LAK + Boltzmann transport with a constant mean free path gives cubic Laves phase LaOs₂ (crystal structure from r2SCAN) (remark: not checked against measurements) a transverse orbital magnetoresistance Δρ/ρ (averaged over three axes, with field times mean free path at 100 T nm) of 1.6 %, a transverse orbital magnetoresistance Δρ/ρ (averaged over three axes, with field times mean free path at 1000 T nm) of 31 %, a longitudinal orbital magnetoresistance Δρ/ρ (averaged over three axes, with field times mean free path at 100 T nm) of 1.1 % and a longitudinal orbital magnetoresistance Δρ/ρ (averaged over three axes, with field times mean free path at 1000 T nm) of 27 %. transition-state theory on CCSD(T)//PBE0-D3(BJ) gives the gas-phase reaction Te(NiPr2)2 → Te(NHiPr)(NiPr2) + propene (remark: not checked against measurements) a log10 of the high-pressure rate constant in s⁻¹ (200 °C) of -15.8, a log10 of the high-pressure rate constant in s⁻¹ (300 °C) of -10.7 and a log10 of the high-pressure rate constant in s⁻¹ (400 °C) of -7.1. rev-vdW-DF2//r²SCAN+rVV10 gives CF3C2H4SH adsorbed on clean (110) surface of molybdenum (1.12 nm² supercell) (remark: this method missed its lab check on desorption) a molecular adsorption energy (negative if bound) of -1.71 eV. harmonic transition-state theory on rev-vdW-DF2 predicts that the reaction cyclo[CH(Si)CHCHCHCH]* → (Cp)* + Si* on Si-terminated PtSi(011) (axes b < a < c) (remark: this method missed its lab check on barriers) has a log10 of the forward rate constant in s⁻¹ (200 °C) of 6.3, a log10 of the forward rate constant in s⁻¹ (300 °C) of 7.7, a log10 of the forward rate constant in s⁻¹ (400 °C) of 8.6 and a log10 of the backward rate constant in s⁻¹ (300 °C, per site at unit coverages) of 9.6. r2SCAN meta-GGA predicts that an O atom (bonded to 2 In, 1 Ga and 1 Zn; 3.20 Å from the defect) at interstitial H (charge -1; as a hydroxyl; nearest metals Zn at 2.3 Å, Zn at 2.5 Å, Zn at 2.7 Å, In at 2.7 Å and In at 2.8 Å) in amorphous indium gallium zinc oxide with an atomic ratio of In:Ga:Zn = 4:2:3 (remark: not checked against measurements; a learned potential made the glass; it may ionize in a larger cell; metals trap two of the electrons, and in HSE06 such forms are almost never as stable as charge +1; without the cell's charged background, about 0.2 eV higher per unit of positive charge; with the core hole its sign may differ) has an initial-state O 1s binding-energy shift (relative to its element's mean in the defect-free film) of -0.16 eV and an initial-state O 1s binding-energy shift (relative to the same atom without the defect) of 0.22 eV. r²SCAN+rVV10//rev-vdW-DF2 gives SiF₃(ads) → SiF₂(ads) + F(ads) on Si-terminated Mo₃Si(110) (remark: not checked against measurements) a reaction energy (each species adsorbed separately) of 0.41 eV. DLPNO-CCSD(T)/CBS//B3LYP-D4 plus ωB97M-V/SMD solvation gives the aqueous cleavage of the B-N bond of B(OH)2-NHB(NH2)2 (a cluster model of boron nitride) by acid hydrolysis with H3O⁺ (3 additional explicit water molecules, 1 M etchant, associative mechanism) (remark: this method missed its lab check; the change with temperature is unreliable) a log10 of the Eyring rate per bond in s⁻¹ (80 °C, 1 mol/L of etchant) of 5.6 and a log10 of the Eyring rate per bond in s⁻¹ (160 °C, 1 mol/L of etchant) of 5.4. r²SCAN+rVV10 gives a single K adatom on free-standing monolayer h-BN with a six-atom ring vacancy (in its adsorbed configuration) a Bader charge of K of 0.83 e, a Hirshfeld moment of K of 0.10 μB, a net spin moment of 1 μB, a shortest K-N distance of 2.80 Å and a shortest K-B distance of 2.89 Å.